Calculated properties

Compound, Space group, System, experiment, Theory, Result
rock-salt TiN, Fm-3m, -, bulk modulus 325 GPa (cubic), DFT-PBE, incompressibility 279 GPa
SnF2, Fm-3m, on the lattice of PbF2, -, HSE06@PBE, computed band-gap energy 4.38 eV
Sc5AlN6, C2/m, +1.6% biaxial strain in the (001) plane, -, DFT-PBE, maximum first-shell bond length around scandium 2.297 Å; (001) out-of-plane strain -1.027 %
SiGe, R3m, +2.4% biaxial strain in the (0001) plane, -, PET-MAD-S 1.6 (machine-learned potential), softest optical mode frequency at q = 0 (negative if unstable) 103.8 1/cm